Computed values

Q: What does PBEsol give for orthorhombic FeCoSi (space group Pnma, #62)?
A: The volume is 10.5 Å³/atom.

Task: estimate the PBEsol result for rhombohedral Rb2KCu3AsP (space group R3m, #160).
Answer: volume 25.1 Å³/atom

Q: What does rigid-ion Morse (force field) give for monoclinic Zn2ZrTiSn2O10 (space group Cm, #8)?
A: The volume is 12.8 Å³/atom.

Task: estimate the HSE06 result for AgZn2GaS4 (space group I-42m).
Answer: volume 20.8 Å³/atom

Q: What does r2SCAN+D3(BJ)-ATM give for monoclinic WMoSSe3 (space group P21/m, #11)?
A: The volume is 20.2 Å³/atom.

Task: estimate the PET-OMAD-S (machine-learned potential) result for monoclinic MgPb7Se8 (space group C2/m, #12).
Answer: volume 27.4 Å³/atom

Task: estimate the PET-OMat-S (machine-learned potential) result for CaAu2In2 (space group I4/mmm).
Answer: volume 24.4 Å³/atom

Task: estimate the PBEsol result for orthorhombic AuCu4Mg2Zn2 (space group Imm2, #44).
Answer: volume 13.9 Å³/atom

Task: estimate the r2SCAN result for tetragonal Hf2Ni2GaBi (space group I-42d, #122).
Answer: volume 18.3 Å³/atom

Q: What does PBEsol give for Co2WSi2 (space group I4/mmm)?
A: The volume is 12.1 Å³/atom.

Task: estimate the MACE-MPA-0 (machine-learned potential) result for AlTa2W5 (space group Pm).
Answer: volume 16.3 Å³/atom

Q: What does r2SCAN give for tetragonal Ti4Fe (space group I4/m, #87)?
A: The volume is 15.3 Å³/atom.